DFT results

Ru(C6H6)(chd) adsorbed on Ru(0001) precovered with 1.3 C6H6 per nm², 1.59 nm² cell, chd: 1,3-cyclohexadiene
functional: rev-vdW-DF2
shortest bond from adsorbate C to surface Ru: 2.28 Å
longest Ru-C bond length within the adsorbate: 2.31 Å
longest C-C bond length within the adsorbate: 1.54 Å